potassium titanium phosphide (K2TiP2) (Ibam)
functional: DFT-r2SCAN
mean atomic volume: 29.3 Å³/atom

H3P2OBr3 (Cm)
functional: r2SCAN+D3
mean atomic volume: 20.7 Å³/atom

YBH6 (P-3)
functional: DFT-PBE
mean atomic volume: 10.4 Å³/atom

chromium technetium fluoride (CrTcF6) (P4/m)
functional: r2SCAN+U
mean atomic volume: 14.0 Å³/atom

lithium copper chloride (Li4CuCl5) (P3m1)
functional: DFT-r2SCAN
mean atomic volume: 17.4 Å³/atom

barium chromium telluride (Ba3CrTe5) (P6_3/mcm)
functional: r2SCAN+rVV10
mean atomic volume: 33.4 Å³/atom

Ta2CCl2 (R-3m), no spin
functional: r2SCAN+rVV10
mean atomic volume: 15.7 Å³/atom

cobalt zirconium bromide (CoZrBr6) (P-31c)
functional: r2SCAN+U
mean atomic volume: 31.1 Å³/atom

NaBeP (Pnma)
functional: LAK
mean atomic volume: 14.6 Å³/atom

intermetallic Zr2RuCu (Fm-3m)
functional: DFT-r2SCAN
mean atomic volume: 17.4 Å³/atom

Sn5Bi2Te4Se4 (P-3m1)
functional: r2SCAN+rVV10
mean atomic volume: 30.2 Å³/atom

cesium manganese iron oxide (Cs3MnFe2O6) (I-42d)
functional: r2SCAN+U
mean atomic volume: 18.2 Å³/atom